1. Rb3AuSeS (R3c): HLE16 electron effective mass m* 0.53 m₀
2. ZnInGaSe4 (I-4): HSE calculated Eg 1.97 eV
3. Al2Ti3Zr3Si (P-62m): r2SCAN+SOC DOS near EF (about ±0.2 eV) 1.027 states/eV per atom
4. SnV2 (I4/mmm): PBEsol+DMFT largest long-lived d-shell local moment in the paramagnetic state 0.233 Bohr magnetons, maximum equal-time d-shell moment 1.929 Bohr magnetons, ratio of the quasiparticle effective mass to the band mass 1.355
5. AlSc2O (P6_3/mmc): WC DOS near EF (about ±0.2 eV) 0.411 states/eV per atom
6. Ca3Ag2Si (P4/mmm): r²SCAN V/N 24.2 A^3/atom
7. Pd2YMg2 (I4/mmm): GGA-PBEsol ΔEf -0.59 eV atom⁻¹
8. AuNi2Y3 (P4/mmm): HISS DOS near EF (about ±0.2 eV) 0.509 states/eV per atom
9. Zn2CdMgSe2S2 (C2), -0.75% biaxial strain in the (001) plane: GGA-PBEsol (remark: without LO-TO splitting) ω_max(Γ) 358 cm^-1
10. LiSbTe2 (R-3m): r²SCAN V/N 28.5 A^3/atom
11. MgSiO3 (magnesium metasilicate) (C2/m): r²SCAN lattice parameter a 12.50 angstrom, b 2.891 angstrom, unit-cell edge length c 5.593 angstrom, density ρ 3.355 g/cm3, average distance from each atom to its closest neighbor 1.696 angstrom, conventional unit cell angle β 100.5 degrees [experimental value: MgSiO3 (enstatite, Pbca): density = 3.21 g/cm³ (specific gravity)]
12. HfTa2VC3 (R3m): SevenNet-0 (machine-learned potential) ΔEf -0.59 eV atom⁻¹
13. yttrium monoaluminate perovskite: HISS calculated Eg (direct) 8.297 eV
14. NiCo2Fe6Si3 (Imm2): SOGGA11 V/N 11.6 A^3/atom
15. MnCa2I6 (P-31m): LDA V/N 34.6 A^3/atom
16. Zn2Hg2CdS5 (Imm2): PET-OMAD-S (machine-learned potential) bulk elastic modulus 65 GPa
17. TaNb (Cmme): PET-OMat-S (machine-learned potential) lowest zone-center optical phonon frequency (negative if imaginary) 64.87 cm^-1
18. Sc3Sb2Se (Immm), -3.6% uniaxial strain along [100]: r²SCAN lattice parameter a 3.903 angstrom, b 5.786 angstrom, unit-cell edge length c 12.42 angstrom, density ρ 5.415 g/cm3, average distance from each atom to its closest neighbor 2.821 angstrom, minimum distance from Se to its nearest neighbors 2.771 angstrom
19. GaCu2BTe4 (I-4), +1% uniaxial strain along [100]: r2SCAN+D4 V/N 24.2 A^3/atom
20. Mo3WS6Te2 (P3m1), +1.2% biaxial strain in the (0001) plane: r2SCAN+rVV10 strain perpendicular to the (0001) plane -0.529 %
21. Ga2IBr (C2/m): PET-OMat-S+D3(BJ) (machine-learned potential) polycrystalline shear modulus in the Voigt-Reuss-Hill approximation 7.09 GPa, E_Hill 18.15 GPa, ν (Hill average) 0.280
22. Al3AsSb2 (I-4m2), -1.5% uniaxial strain along [001]: PBEsol+D3(BJ) calculated Eg 0.95 eV
23. La2NiZn (Amm2): r2SCAN+SOC DOS near EF (about ±0.2 eV) 0.886 states/eV per atom, mean Fermi velocity ⟨vF⟩ 2.474 10⁵ m/s
24. Pb2GeSi9 (P3m1): r²SCAN (remark: without LO-TO splitting) ω_max(Γ) 468 cm^-1